Simulation summary

compound  symmetry  system  theory  electron work function [eV]
tetragonal Al2Mg9Sr  I4_1/amd  (110) facet, SrMg termination above 2 Mg  DFT-r2SCAN  3.3
shandite-type Sn2Rh3S2  -  (0001) facet, half a layer of Sn termination above S  DFT-r2SCAN  4.8
Al8Ge  I4/mmm  (100) surface, ending in half a plane of Al2Ge over 3 Al  DFT-r2SCAN  4.2
L12 NiPt3  Pm-3m  (110) surface, ending in 2 Pt over NiPt  DFT-r2SCAN  5.0
tetragonal Mo2Si  I4/mcm  (101) facet, Mo termination above Si  DFT-r2SCAN  4.3
A15 PtMo3  -  (111) facet, Pt termination above 3 Mo  DFT-r2SCAN  4.4
rhombohedral Nb3ZrC4  R-3m  (01-12) facet, half a layer of C termination above half a layer of Nb, half a layer of C and ZrNb  DFT-r2SCAN  4.5
o-Mo9Se11  -  (001) facet, 3 Se termination above 3 Mo  DFT-r2SCAN  5.5
tetragonal Al3Co2Fe  P4/mmm  (100) facet, half a layer of Al termination above FeCo2  DFT-r2SCAN  4.0
monoclinic Zn3Yb2Ge3  C2/m  (001) facet, Yb termination above Zn  DFT-r2SCAN  4.0
Nb2GeSiSb2  P-4m2  (100) surface, ending in NbGeSb over NbSiSb  DFT-r2SCAN  4.3
tetragonal Zn2V3  I4/mmm  (001) facet, Zn termination above V and Zn  DFT-r2SCAN  4.8
trigonal Ga2Ni2ScLa  P-3m1  (0001) facet, NiGa termination above Sc  DFT-r2SCAN  4.8
tetragonal NbZr4Te4  I4/m  (110) facet, Te termination above Zr  DFT-r2SCAN  3.5
cubic Pd2MnAs  Fm-3m  (110) facet, Pd2MnAs termination above Pd2MnAs  DFT-r2SCAN  4.5
tetragonal Ta5B2P  I4/mcm  (001) facet, 2 Ta termination above TaB2  DFT-r2SCAN  4.5
TbCrO4  I41/amd  (101) surface, ending in O over CrO and O  DFT-r2SCAN  5.5
MnCu4Sn  F-43m  (111) surface, ending in half a plane of Sn over Cu  DFT-r2SCAN  4.4
perovskite-type YRh3B  Pm-3m  (111) surface, ending in YRh3 over B  DFT-r2SCAN  4.3
Cu3Al  P4/mmm  (110) surface, ending in 2 Cu over CuAl  DFT-r2SCAN  4.4
hexagonal ZnZr5Sb3  P6_3/mcm  (0001) facet, half a layer of Zr2Zn termination above Zr3Sb3  DFT-r2SCAN  3.3
monoclinic Al3Sc4Y2C3  C2/c  (20-1) facet, Sc termination above C and Sc  DFT-r2SCAN  2.8
tetragonal Ni3P  -  (101) facet, half a layer of Ni termination above Ni and NiP  DFT-r2SCAN  4.8
monoclinic Sn2CuAs3  Cc  (001) facet, Cu termination above 2 Sn  r²SCAN+rVV10  4.4